Relaxed structures from a DFT study of interstitial O near the interface of amorphous Al2O3 on amorphous SiO2

They can include metastable forms and reference structures, such as a clean host or a free molecule. Learned potentials proposed many of the starting structures, and made any amorphous part.

A periodic cell (Al52O149Si35), relaxed in r2SCAN:
236
Lattice="11 0 0 0 11 0 0 0 24.3453" pbc="T T T"
Al 2.384 8.442 0.032
Al 5.355 1.013 0.099
Al 2.483 2.91 0.126
O 2.873 6.359 0.197
Si 7.126 7.444 0.235
O 1.02 1.956 0.335
O 4.184 8.748 0.296
Si 8.897 5.19 0.417
O 4.067 2.166 0.477
Al 5.986 4.835 0.572
O 2.367 10.325 0.583
Al 0.848 0.222 0.753
Al 10.499 2.824 0.83
O 7.642 4.372 1.118
O 9.43 1.545 1.169
O 6.067 6.563 1.162
Al 9.854 7.786 1.226
O 8.095 8.339 1.231
Al 3.826 10.031 1.588
O 5.138 0.202 1.706
O 9.521 6.073 1.661
O 1.88 8.03 1.688
O 2.625 3.687 1.754
Al 2.377 6.344 1.925
O 5.425 4.117 2.058
Al 4.165 2.947 2.156
O 10.907 3.543 2.395
O 0.611 10.875 2.503
Al 8.499 1.277 2.562
O 10.521 8.542 2.602
Al 7.409 9.104 2.82
O 7.488 10.846 2.774
O 1.18 5.545 2.918
Al 5.429 6.789 2.905
O 5.795 8.477 2.933
Al 1.257 9.207 2.876
Al 7.124 4.119 2.984
Al 10.314 5.155 2.979
O 7.075 2.282 3.084
Al 5.919 0.868 3.242
Al 1.511 3.689 3.179
O 3.683 6.447 3.174
O 3.068 9.888 3.165
O 4.409 1.993 3.611
O 8.751 4.394 3.673
Al 0.311 0.885 3.918
O 1.651 2.001 3.884
O 6.359 5.619 3.912
O 9.588 1.359 3.962
O 8.381 8.38 4.072
O 10.175 6.263 4.326
Al 10.197 7.993 4.325
O 2.755 4.077 4.42
O 0.982 8.549 4.508
Al 3.862 10.281 4.676
O 5.544 10.835 4.663
Al 3.03 5.759 4.77
Al 3.149 2.339 4.973
Al 9.129 5.183 5.336
Al 9.4 2.362 5.412
O 10.867 3.302 5.406
O 0.239 10.896 5.444
O 2.988 0.529 5.589
O 3.557 8.794 5.602
Al 6.219 5.935 5.748
O 4.404 5.708 5.812
Al 7.882 8.211 5.785
O 8.366 3.642 6.046
O 8.002 6.384 6
Al 1.871 8.321 5.964
O 1.989 6.581 6.117
O 6.1 7.726 6.139
O 7.968 10.034 6.094
Al 6.497 0.026 6.211
O 9.835 8.344 6.171
Al 9.689 10.416 6.433
Al 1.589 0.144 6.575
O 6.549 1.665 6.595
O 9.482 1.222 6.738
O 3.524 2.956 6.667
O 10.295 5.467 6.72
Al 4.722 8.509 6.88
Al 10.983 3.916 7.017
O 6.097 4.593 7.013
Al 7.106 3.163 7.146
O 5.591 9.986 7.243
Al 4.334 4.542 7.255
O 1.679 9.506 7.338
Al 9.809 6.902 7.601
O 1.262 1.448 7.69
O 1.551 4.226 7.671
Al 1.835 5.939 7.838
Al 2.518 2.795 8.236
O 10.119 10.465 8.177
Al 10.503 1.301 8.327
O 3.54 5.864 8.326
O 10.128 3.099 8.365
O 0.454 6.963 8.447
O 8.752 8.11 8.505
O 3.983 8.736 8.511
O 8.71 5.685 8.742
O 7.358 3.285 8.948
O 4.247 3.599 8.958
Al 2.414 9.372 9.002
Al 5.699 9.6 8.984
Al 8.928 9.7 9.218
Al 8.98 4.037 9.332
O 7.313 10.381 9.308
Al 7.737 6.988 9.399
O 6.21 7.905 9.604
O 5.042 0.11 9.692
Al 5.824 3.633 9.821
O 1.916 2.719 9.922
O 2.413 10.85 9.948
Al 3.704 5.318 10.117
O 10.82 1.02 10.168
O 1.738 5.444 10.156
Al 0.663 6.871 10.228
O 1.878 8.202 10.299
O 5.605 5.273 10.381
Al 6.656 0.635 10.498
Al 1.57 1.23 10.798
O 9.507 9.854 10.833
O 8.282 1.214 10.918
O 9.786 4.145 10.879
O 5.903 2.386 11.088
O 7.768 6.73 11.131
O 3.986 6.854 11.1
Al 4.014 10.819 11.088
Si 9.641 0.402 11.201
Al 5.841 6.949 11.199
O 10.307 7.242 11.182
Al 1.499 3.949 11.26
Si 2.92 7.97 11.61
O 3.312 4.134 11.662
O 3.678 9.313 11.858
O 5.791 10.904 11.92
O 3.072 0.973 12.041
Si 9.04 7.054 12.145
O 0.929 2.362 12.174
O 7.582 3.96 12.204
Si 9.163 4.271 12.371
Si 6.431 2.935 12.583
O 0.907 4.945 12.605
O 10.184 0.609 12.712
O 1.996 7.367 12.771
O 5.984 7.733 12.767
O 9.251 5.728 13.042
O 8.556 8.208 13.165
Si 10.779 2.004 13.3
O 5.308 3.841 13.314
Si 3.704 4.003 13.258
O 9.708 3.177 13.392
Si 6.074 0.219 13.485
O 6.848 1.663 13.495
Si 1.662 5.967 13.564
Si 3.221 1.085 13.678
Si 7.045 8.378 13.784
O 3.1 2.671 13.985
O 3.098 5.297 14.023
O 6.871 9.979 14.084
O 4.631 0.476 14.165
O 2.096 0.18 14.394
O 0.176 1.775 14.839
O 0.746 6.375 14.81
O 6.941 7.676 15.245
Si 1.043 0.619 15.548
O 0.143 10.409 16.082
Si 0.057 6.497 16.243
O 9.863 5.434 16.496
O 10.435 7.973 16.459
O 1.868 1.229 16.773
Si 6.687 7.555 16.817
O 7.006 10.242 16.953
O 5.344 6.735 17.197
Si 10.7 9.36 17.231
O 1.166 6.21 17.372
O 7.841 6.714 17.539
O 6.476 9.023 17.589
O 8.469 1.377 17.664
O 1.524 3.614 17.721
Si 8.91 5.56 17.805
O 3.217 8.051 17.827
O 8.246 4.096 18.016
O 9.392 9.887 18.016
Si 1.811 2.087 18.118
Si 8.095 10.833 18.071
Si 1.784 5.084 18.332
Si 4.18 6.822 18.291
O 3.361 5.423 18.4
O 0.828 9.13 18.356
Si 8.129 2.634 18.664
O 3.238 1.965 18.876
Si 2.331 8.922 18.859
O 2.999 10.366 19.029
O 0.71 1.438 19.147
O 9.747 6.08 19.098
O 6.607 2.354 19.182
O 7.408 10.894 19.55
O 1.06 5.107 19.782
O 4.71 7.128 19.812
Si 3.403 0.678 19.854
O 9.121 2.515 19.948
Si 6.423 1.054 20.15
O 4.92 0.528 20.28
O 2.372 8.123 20.275
Si 10.669 5.699 20.377
Si 0.794 1.252 20.773
Si 3.68 7.507 21.018
O 2.355 0.891 21.103
Si 9.749 3.099 21.325
O 9.759 4.69 21.255
O 10.779 0.157 21.364
O 0.074 6.819 21.426
O 0.3 2.63 21.462
O 6.773 1.514 21.633
O 3.339 6.225 21.927
O 4.357 8.634 21.965
O 9.908 8.912 22.152
O 8.9 2.586 22.598
Si 0.055 7.868 22.632
Si 9.999 10.446 22.608
O 8.505 0.015 22.845
Si 7.776 1.453 22.881
O 1.55 8.419 22.892
O 2.482 4.082 23.244
Si 3.416 5.383 23.299
Si 5.062 9.175 23.286
O 5.154 10.751 23.304
O 6.467 8.384 23.489
O 4.952 4.933 23.585
O 8.024 6.273 23.87
O 10.773 10.478 24.011
O 10.577 7.357 24.093
O 6.881 1.762 24.188
O 10.026 4.229 24.241

A periodic cell (Al52O149Si35, charge +1, net moment 1 μB), relaxed in HSE06:
236
Lattice="11 0 0 0 11 0 0 0 24.3453" pbc="T T T"
Al 2.167 8.861 0.006
Al 5.405 1.027 0.086
Al 2.494 2.856 0.088
O 0.956 2.014 0.246
O 3.989 8.937 0.228
O 3.015 6.134 0.307
Si 7.065 7.467 0.273
O 4.114 2.166 0.443
Si 8.831 5.224 0.423
Al 5.939 4.857 0.599
O 2.189 10.559 0.642
Al 10.507 2.896 0.818
Al 0.513 0.377 0.859
O 7.599 4.396 1.13
O 9.667 1.422 1.23
O 6.015 6.577 1.186
Al 9.828 7.797 1.208
O 8.071 8.35 1.234
O 9.498 6.09 1.645
O 1.839 8.116 1.586
Al 3.704 10.206 1.563
O 5.134 0.222 1.688
O 2.591 3.549 1.738
Al 2.382 6.438 1.89
Al 4.159 2.92 2.142
O 5.395 4.115 2.075
O 10.88 3.574 2.392
Al 8.544 1.259 2.56
O 10.51 8.53 2.584
O 0.52 10.893 2.59
O 7.502 10.852 2.743
O 1.185 5.565 2.836
Al 7.412 9.109 2.834
Al 5.403 6.809 2.934
Al 1.22 9.241 2.864
O 7.106 2.283 3.017
Al 7.106 4.133 2.988
Al 10.312 5.19 2.961
O 5.819 8.474 2.968
Al 1.514 3.711 3.143
O 3.032 9.941 3.149
Al 5.937 0.877 3.225
O 3.648 6.528 3.194
O 4.411 1.984 3.607
O 8.734 4.431 3.663
O 1.63 2.034 3.902
O 6.329 5.619 3.919
Al 0.291 0.927 3.995
O 9.558 1.371 4
O 8.398 8.398 4.077
O 10.192 6.268 4.324
Al 10.195 7.999 4.323
O 2.755 4.105 4.385
O 0.97 8.573 4.492
O 5.551 10.848 4.646
Al 3.856 10.322 4.655
Al 3.034 5.782 4.755
Al 3.133 2.366 4.963
Al 9.121 5.19 5.323
O 10.848 3.254 5.445
Al 9.366 2.351 5.459
O 0.23 10.911 5.49
O 2.979 0.553 5.585
O 3.557 8.831 5.579
O 4.393 5.726 5.816
Al 6.209 5.945 5.75
Al 7.884 8.214 5.782
Al 1.876 8.35 5.938
O 8.35 3.658 6.048
O 7.995 6.39 5.99
O 1.986 6.608 6.088
O 6.101 7.735 6.141
O 7.968 10.031 6.098
Al 6.503 0.034 6.198
O 9.833 8.339 6.176
Al 9.684 10.41 6.456
Al 1.597 0.157 6.593
O 6.562 1.676 6.56
O 3.497 2.984 6.661
O 10.29 5.465 6.707
O 9.451 1.21 6.777
Al 4.724 8.539 6.853
Al 10.953 3.908 7.033
O 6.078 4.599 7.01
Al 7.086 3.174 7.141
Al 4.318 4.554 7.249
O 5.592 10.007 7.237
O 1.693 9.51 7.333
Al 9.808 6.898 7.591
O 1.259 1.451 7.713
O 1.519 4.233 7.68
Al 1.817 5.945 7.782
Al 2.497 2.814 8.235
O 10.123 10.457 8.194
Al 10.495 1.295 8.336
O 3.503 5.856 8.318
O 10.109 3.091 8.382
O 0.454 6.944 8.443
O 8.767 8.101 8.513
O 3.995 8.737 8.492
O 8.708 5.677 8.736
O 7.334 3.285 8.944
O 4.229 3.604 8.961
Al 2.425 9.361 8.992
Al 5.704 9.587 8.971
Al 8.932 9.689 9.227
Al 8.956 4.031 9.335
O 7.315 10.357 9.317
Al 7.745 6.981 9.389
O 6.215 7.887 9.587
O 5.051 0.091 9.7
Al 5.805 3.619 9.823
O 1.918 2.715 9.931
O 2.418 10.836 9.947
Al 3.684 5.305 10.098
O 10.819 1.008 10.177
O 1.737 5.429 10.201
Al 0.666 6.853 10.219
O 1.877 8.191 10.286
O 5.593 5.258 10.378
Al 6.66 0.61 10.499
Al 1.569 1.219 10.784
O 9.503 9.845 10.845
O 8.278 1.197 10.915
O 9.741 4.137 10.889
O 5.91 2.375 11.099
O 7.768 6.722 11.123
O 3.983 6.845 11.073
Al 4.002 10.797 11.072
Si 9.637 0.393 11.201
Al 5.829 6.93 11.156
O 10.315 7.226 11.188
Al 1.518 3.933 11.279
Si 2.92 7.955 11.588
O 3.324 4.115 11.68
O 3.672 9.296 11.851
O 5.799 10.873 11.923
O 3.084 0.959 12.036
Si 9.041 7.035 12.131
O 0.934 2.336 12.178
O 7.574 3.947 12.266
Si 9.153 4.26 12.386
Si 6.428 2.909 12.595
O 0.921 4.906 12.639
O 10.164 0.606 12.715
O 5.961 7.722 12.726
O 2.015 7.34 12.758
O 9.246 5.723 13.046
O 8.535 8.184 13.164
Si 10.778 1.992 13.293
O 5.304 3.796 13.347
Si 3.706 3.977 13.268
O 9.727 3.178 13.408
Si 6.063 0.198 13.477
O 6.844 1.63 13.506
Si 1.69 5.949 13.555
Si 3.224 1.068 13.663
Si 7.017 8.366 13.722
O 3.095 2.645 13.994
O 3.114 5.276 14.038
O 6.833 9.945 14.115
O 4.629 0.455 14.172
O 2.105 0.151 14.377
O 0.169 1.736 14.836
O 0.785 6.394 14.805
O 6.863 7.633 15.196
Si 1.056 0.59 15.521
O 0.171 10.363 16.063
Si 0.109 6.466 16.232
O 9.918 5.396 16.484
O 10.456 7.928 16.499
Si 6.663 7.318 16.711
O 1.871 1.18 16.762
O 7.198 9.944 17.01
O 5.308 6.677 17.208
Si 10.785 9.321 17.218
O 1.21 6.163 17.36
O 7.841 6.604 17.466
O 6.741 8.892 17.628
O 8.487 1.354 17.65
O 1.537 3.561 17.726
Si 8.972 5.506 17.784
O 3.263 8.015 17.849
O 8.293 4.056 17.99
O 9.475 9.878 18.029
Si 1.832 2.033 18.105
Si 8.248 10.859 18.181
Si 1.786 5.029 18.334
Si 4.163 6.76 18.348
O 3.363 5.363 18.439
O 0.887 9.106 18.356
Si 8.152 2.623 18.666
O 3.267 1.911 18.846
Si 2.377 8.881 18.89
O 0.75 1.372 19.143
O 6.629 2.331 19.148
O 9.739 6.079 19.082
O 3.058 10.314 19.059
O 7.411 10.876 19.544
O 1.03 5.068 19.758
O 4.731 7.077 19.839
Si 3.429 0.652 19.854
O 9.135 2.45 19.933
Si 6.433 1.071 20.159
O 4.954 0.515 20.26
O 2.399 8.054 20.278
Si 10.657 5.668 20.368
Si 0.838 1.234 20.776
O 2.396 0.878 21.1
Si 3.707 7.476 21.065
O 9.725 4.643 21.196
Si 9.78 3.058 21.305
O 10.83 0.156 21.394
O 0.339 2.635 21.399
O 0.067 6.764 21.427
O 6.811 1.542 21.618
O 4.369 8.675 21.922
O 3.38 6.226 21.996
O 9.921 8.892 22.062
O 8.976 2.508 22.581
Si 0.031 7.842 22.608
Si 10.017 10.4 22.589
O 8.518 10.966 22.776
Si 7.82 1.411 22.861
O 1.514 8.434 22.852
O 2.567 3.999 23.179
Si 3.486 5.306 23.333
Si 4.989 9.235 23.282
O 5.162 10.806 23.253
O 5.046 4.866 23.517
O 6.357 8.417 23.573
O 7.965 6.311 23.884
O 10.745 10.383 24.019
O 10.528 7.371 24.06
O 6.982 1.69 24.199
O 9.924 4.235 24.223

A periodic cell (Al52O149Si35), relaxed in HSE06:
236
Lattice="11 0 0 0 11 0 0 0 24.3453" pbc="T T T"
Al 2.373 8.443 0.044
Al 5.357 1.014 0.098
Al 2.487 2.908 0.136
O 2.875 6.353 0.212
Si 7.121 7.441 0.258
O 4.168 8.756 0.306
O 1.021 1.961 0.35
Si 8.888 5.185 0.429
O 4.07 2.163 0.486
Al 5.984 4.839 0.587
O 2.343 10.321 0.596
Al 0.829 0.229 0.764
Al 10.5 2.823 0.848
O 7.636 4.374 1.135
O 9.447 1.537 1.195
O 6.061 6.562 1.179
Al 9.849 7.781 1.234
O 8.092 8.329 1.252
Al 3.809 10.048 1.585
O 5.134 0.204 1.707
O 9.532 6.065 1.661
O 1.878 8.024 1.698
O 2.63 3.678 1.764
Al 2.383 6.342 1.937
O 5.426 4.11 2.067
Al 4.168 2.941 2.163
O 10.912 3.547 2.404
O 0.607 10.876 2.516
Al 8.499 1.272 2.574
O 10.524 8.536 2.605
Al 7.41 9.101 2.836
O 7.484 10.844 2.78
O 1.188 5.539 2.928
Al 5.432 6.783 2.922
Al 1.256 9.207 2.879
Al 7.123 4.116 2.991
Al 10.317 5.152 2.986
O 5.808 8.464 2.958
O 7.075 2.277 3.087
Al 5.918 0.865 3.244
Al 1.516 3.69 3.186
O 3.686 6.444 3.185
O 3.068 9.894 3.166
O 4.405 1.987 3.616
O 8.75 4.394 3.678
Al 0.309 0.887 3.929
O 1.645 2.006 3.898
O 6.356 5.608 3.921
O 9.586 1.356 3.975
O 8.392 8.389 4.081
O 10.174 6.263 4.326
Al 10.199 7.992 4.331
O 2.76 4.074 4.425
O 0.981 8.554 4.513
Al 3.86 10.291 4.676
O 5.542 10.84 4.669
Al 3.035 5.755 4.776
Al 3.145 2.339 4.979
Al 9.13 5.182 5.337
Al 9.399 2.366 5.417
O 10.858 3.312 5.409
O 0.238 10.895 5.452
O 2.983 0.532 5.591
O 3.562 8.804 5.603
O 4.406 5.709 5.82
Al 6.22 5.934 5.753
Al 7.89 8.208 5.79
O 8 6.382 5.997
Al 1.879 8.326 5.964
O 8.366 3.644 6.052
O 1.998 6.587 6.117
O 6.107 7.723 6.146
O 7.971 10.032 6.097
Al 6.502 0.025 6.214
O 9.834 8.338 6.176
Al 9.688 10.422 6.434
Al 1.587 0.144 6.58
O 6.563 1.661 6.595
O 9.486 1.225 6.739
O 3.519 2.958 6.673
O 10.294 5.471 6.72
Al 4.731 8.517 6.875
Al 10.971 3.917 7.021
O 6.093 4.584 7.007
Al 7.105 3.162 7.146
O 5.599 9.987 7.247
Al 4.333 4.539 7.259
O 1.689 9.507 7.341
Al 9.812 6.901 7.606
O 1.261 1.449 7.692
O 1.54 4.224 7.67
Al 1.832 5.934 7.832
Al 2.511 2.801 8.235
O 10.113 10.472 8.174
Al 10.503 1.303 8.324
O 3.532 5.852 8.325
O 10.12 3.099 8.366
O 0.457 6.952 8.452
O 8.76 8.108 8.507
O 3.992 8.732 8.503
O 8.713 5.689 8.739
O 7.353 3.292 8.945
O 4.249 3.598 8.96
Al 2.428 9.367 9.004
Al 5.703 9.588 8.987
Al 8.93 9.7 9.217
Al 8.972 4.041 9.328
O 7.313 10.365 9.319
Al 7.746 6.99 9.4
O 6.215 7.893 9.599
O 5.047 0.093 9.7
Al 5.824 3.628 9.825
O 1.926 2.713 9.924
O 2.419 10.844 9.948
Al 3.705 5.309 10.112
O 10.825 1.018 10.161
O 1.743 5.435 10.162
Al 0.669 6.861 10.233
O 1.885 8.193 10.293
O 5.605 5.267 10.379
Al 6.657 0.618 10.507
Al 1.573 1.224 10.794
O 9.521 9.851 10.824
O 8.283 1.196 10.909
O 9.76 4.143 10.877
O 5.913 2.38 11.09
O 7.773 6.723 11.127
O 3.99 6.846 11.089
Al 4.013 10.809 11.09
Si 9.646 0.397 11.191
Al 5.843 6.938 11.188
O 10.31 7.233 11.183
Al 1.518 3.941 11.266
Si 2.926 7.958 11.6
O 3.322 4.128 11.666
O 3.68 9.299 11.848
O 5.784 10.902 11.925
O 3.068 0.956 12.046
Si 9.042 7.043 12.142
O 0.932 2.355 12.166
O 7.578 3.95 12.228
Si 9.156 4.263 12.372
Si 6.43 2.921 12.589
O 0.918 4.934 12.605
O 10.188 0.606 12.697
O 2.005 7.351 12.76
O 5.984 7.722 12.751
O 9.252 5.719 13.037
O 8.549 8.192 13.162
Si 10.782 1.997 13.289
O 5.306 3.822 13.32
Si 3.706 3.993 13.26
O 9.718 3.171 13.384
Si 6.07 0.208 13.489
O 6.844 1.648 13.498
Si 1.669 5.959 13.561
Si 3.223 1.076 13.678
Si 7.037 8.363 13.772
O 3.102 2.66 13.979
O 3.1 5.285 14.024
O 6.863 9.962 14.074
O 4.631 0.468 14.169
O 2.104 0.175 14.402
O 0.171 1.756 14.825
O 0.752 6.379 14.799
O 6.915 7.66 15.228
Si 1.048 0.619 15.547
O 0.171 10.404 16.094
Si 0.063 6.505 16.23
O 10.443 7.979 16.45
O 9.871 5.442 16.487
O 1.861 1.257 16.762
Si 6.676 7.552 16.8
O 7.019 10.219 16.94
O 5.334 6.747 17.202
Si 10.711 9.357 17.233
O 1.177 6.221 17.352
O 7.83 6.705 17.509
O 8.459 1.382 17.638
O 6.495 9.027 17.555
O 1.533 3.635 17.72
Si 8.905 5.563 17.784
O 3.228 8.073 17.852
O 8.248 4.097 17.989
O 9.403 9.903 18.003
Si 8.1 10.837 18.048
Si 1.819 2.11 18.107
Si 1.782 5.105 18.326
Si 4.181 6.836 18.305
O 3.355 5.443 18.411
O 0.822 9.107 18.369
Si 8.124 2.638 18.638
O 3.251 1.978 18.849
Si 2.326 8.929 18.88
O 2.953 10.388 19.048
O 0.726 1.471 19.144
O 9.729 6.095 19.079
O 6.607 2.36 19.162
O 7.406 10.901 19.52
Si 3.399 0.703 19.84
O 1.041 5.138 19.765
O 4.716 7.124 19.825
O 9.118 2.522 19.918
Si 6.418 1.055 20.119
O 4.918 0.525 20.238
O 2.388 8.13 20.293
Si 10.649 5.721 20.36
Si 0.806 1.289 20.768
Si 3.69 7.502 21.032
O 2.371 0.956 21.096
O 9.738 4.704 21.223
Si 9.728 3.116 21.297
O 10.819 0.173 21.36
O 0.045 6.829 21.422
O 0.277 2.653 21.452
O 6.753 1.497 21.609
O 3.348 6.223 21.942
O 4.37 8.621 21.981
O 9.923 8.939 22.133
O 8.86 2.619 22.559
Si 0.039 7.876 22.63
Si 10.02 10.47 22.591
O 8.529 0.046 22.81
Si 7.766 1.463 22.846
O 1.539 8.4 22.909
O 2.491 4.08 23.258
Si 3.42 5.382 23.314
Si 5.058 9.173 23.303
O 5.138 10.746 23.316
O 6.463 8.391 23.523
O 4.954 4.934 23.601
O 8.009 6.266 23.89
O 10.775 10.496 24
O 10.539 7.375 24.083
O 6.881 1.753 24.162
O 10.004 4.212 24.252

A periodic cell (Al52O149Si35, charge -1, net moment 1 μB), relaxed in HSE06:
236
Lattice="11 0 0 0 11 0 0 0 24.3453" pbc="T T T"
Al 2.359 8.279 0.127
Al 5.351 0.908 0.181
Al 2.482 2.82 0.219
O 2.853 6.216 0.263
Si 7.107 7.296 0.352
O 4.168 8.588 0.396
O 1.043 1.85 0.47
Si 8.883 5.026 0.506
O 4.051 2.057 0.575
Al 5.977 4.696 0.644
O 2.369 10.15 0.685
Al 0.883 0.097 0.824
Al 10.496 2.683 0.937
O 7.627 4.246 1.231
O 6.021 6.416 1.228
O 9.422 1.413 1.264
Al 9.816 7.634 1.325
O 8.059 8.157 1.378
O 9.588 5.896 1.715
O 1.779 7.817 1.745
Al 3.837 9.866 1.699
O 5.129 0.068 1.766
O 2.6 3.61 1.847
Al 2.347 6.146 2.009
O 5.402 3.99 2.127
Al 4.137 2.843 2.252
O 10.892 3.454 2.466
O 0.591 10.683 2.549
Al 8.477 1.146 2.648
O 10.455 8.39 2.71
O 7.486 10.702 2.867
Al 5.381 6.636 2.966
O 5.749 8.322 2.977
Al 1.22 9.009 2.959
Al 7.364 8.957 2.969
O 7.04 2.146 3.096
Al 7.098 3.987 3.075
Al 10.275 5.012 3.132
O 1.201 5.399 3.135
O 3.648 6.276 3.234
O 3.046 9.643 3.247
Al 5.892 0.729 3.317
Al 1.466 3.529 3.305
O 4.38 1.837 3.661
O 8.715 4.24 3.803
O 1.589 1.814 3.924
Al 0.277 0.67 3.967
O 9.604 1.268 4.019
O 6.331 5.496 3.956
O 8.307 8.253 4.246
O 10.105 6.148 4.435
O 2.74 3.842 4.52
Al 10.124 7.879 4.463
O 0.919 8.43 4.605
O 5.481 10.581 4.613
Al 2.895 5.58 4.814
Al 3.837 9.984 4.795
Al 3.104 2.072 4.982
O 10.894 3.337 5.43
Al 9.467 2.301 5.455
Al 9.096 5.084 5.5
O 0.186 10.749 5.512
O 2.928 0.304 5.588
O 4.34 5.415 5.789
Al 6.166 5.798 5.792
O 3.475 8.576 5.774
Al 7.82 8.048 6.009
O 6.631 1.487 6.126
O 7.911 6.233 6.067
O 1.886 6.413 6.123
Al 1.777 8.159 6.083
Al 6.443 10.811 6.133
O 8.47 3.51 6.224
O 7.932 9.883 6.213
O 9.824 8.252 6.297
O 6.006 7.533 6.36
Al 9.649 10.287 6.527
Al 1.553 10.98 6.628
O 3.527 2.608 6.73
O 9.503 1.137 6.77
O 6.139 4.263 6.819
O 10.23 5.458 6.894
Al 4.414 4.128 6.995
Al 7.108 2.817 7.065
Al 0.033 3.952 7.056
O 5.429 9.868 7.14
Al 4.544 8.218 7.189
O 1.584 9.398 7.456
O 1.678 4.237 7.603
O 1.213 1.336 7.693
Al 9.843 6.893 7.864
Al 1.971 5.999 7.968
O 3.719 6.718 7.976
Al 2.388 2.694 8.176
Al 10.453 1.24 8.348
O 9.976 10.396 8.291
O 10.214 3.062 8.415
O 8.485 8.051 8.47
O 0.536 6.998 8.565
O 3.907 9.083 8.733
O 6.786 2.595 8.812
O 4.273 4.089 8.792
Al 5.524 9.945 8.89
O 8.803 5.71 9.01
O 7.165 10.757 9.044
Al 2.271 9.379 9.185
Al 8.584 9.706 9.166
Al 7.454 6.848 9.433
O 6.043 5.654 9.543
Al 4.186 5.952 9.52
O 4.875 0.522 9.551
Al 5.881 3.88 9.599
Al 9.675 4.292 9.606
O 2.426 5.633 9.748
O 6.208 8.383 9.66
O 2.014 2.713 9.888
Al 6.523 1.173 10.068
O 2.291 10.878 10.11
O 10.787 1.005 10.211
O 0.161 4.891 10.216
Al 0.655 6.689 10.447
O 1.942 8.156 10.529
O 8.236 1.395 10.735
Al 1.76 4.322 10.831
O 9.017 10.057 10.841
Al 1.548 1.342 10.921
O 8.872 3.671 11.021
O 10.236 7.601 11.019
Al 4.022 10.994 11.012
O 4.322 6.915 11.105
Si 9.556 0.512 11.183
O 5.911 3.05 11.164
O 7.614 7.103 11.203
Al 5.873 7.916 11.339
O 4.117 9.309 11.53
Si 3.169 8.013 11.627
O 5.844 0.299 11.709
O 3.079 3.961 11.9
O 1.272 5.903 12.048
Si 9.046 7.259 12.028
O 3.051 0.962 12.136
O 0.837 2.301 12.27
Si 8.903 4.312 12.521
O 9.866 0.751 12.728
O 9.436 5.812 12.651
Si 6.213 3.35 12.763
O 7.374 4.42 12.982
O 6.054 8.255 12.996
O 2.638 7.71 13.125
O 8.702 8.298 13.233
Si 6.142 0.469 13.305
Si 10.669 2.045 13.336
Si 3.405 3.956 13.445
O 6.711 1.974 13.461
O 9.753 3.355 13.494
Si 1.76 6.367 13.507
O 5.009 4.031 13.57
Si 3.242 1.037 13.762
Si 7.273 8.758 13.878
O 7.165 10.395 13.944
O 4.705 0.426 14.073
O 3.026 2.567 14.224
O 2.682 5.212 14.184
O 2.159 0.119 14.53
O 0.57 6.697 14.563
O 0.061 1.633 14.843
O 7.156 8.102 15.345
Si 1.05 0.62 15.599
Si 10.975 6.622 16.063
O 0.286 10.367 16.229
O 9.802 5.524 16.346
O 10.323 8.042 16.491
O 1.775 1.375 16.804
Si 6.893 7.968 16.914
O 1.19 6.284 17.064
O 5.424 7.385 17.265
Si 10.707 9.36 17.334
O 7.801 6.774 17.522
O 7.088 9.498 17.486
O 8.178 1.24 17.626
O 1.664 3.785 17.689
Si 8.866 5.58 17.683
O 8.233 4.068 17.901
O 3.219 8.35 17.992
Si 1.837 2.258 18.12
Si 1.859 5.311 18.145
O 9.481 10.035 18.121
O 3.428 5.718 18.162
Si 8.01 10.668 18.162
Si 4.234 7.125 18.296
O 0.725 8.95 18.511
Si 8.028 2.593 18.576
O 3.277 2.027 18.824
O 9.753 6.101 18.942
Si 2.217 8.997 19.07
O 0.739 1.748 19.221
O 6.543 2.375 19.229
O 2.612 10.524 19.301
O 1.139 5.424 19.606
O 7.357 10.889 19.637
O 9.065 2.492 19.834
Si 3.327 0.823 19.905
O 4.7 7.162 19.866
O 4.846 0.467 20.163
Si 6.339 1.044 20.157
Si 10.684 5.807 20.236
O 2.376 8.122 20.422
Si 0.801 1.407 20.82
O 9.801 4.718 21.03
Si 3.679 7.439 21.106
O 2.396 1.272 21.179
Si 9.581 3.163 21.225
O 0.005 0.093 21.287
O 10.945 6.873 21.391
O 0.048 2.589 21.614
O 6.571 1.404 21.683
O 3.36 6.119 21.977
O 4.369 8.512 22.091
O 9.905 8.993 22.159
O 8.514 2.892 22.408
Si 10.115 10.536 22.542
O 8.701 0.302 22.691
Si 10.959 7.862 22.665
Si 7.692 1.551 22.82
O 1.484 8.268 23.008
O 2.487 3.964 23.307
Si 3.419 5.266 23.356
Si 5.063 9.045 23.416
O 5.144 10.618 23.418
O 4.949 4.808 23.648
O 6.478 8.271 23.615
O 7.99 6.113 23.981
O 10.852 10.533 23.953
O 10.391 7.356 24.093
O 6.852 1.7 24.188
O 9.967 4.03 24.293
